Simulation summary

HSE06+D3 gives C5H5Cl3Zr (P21/m, No. 11) (at 1.5 GPa) a cell volume per atom of 13.9 A^3/atom.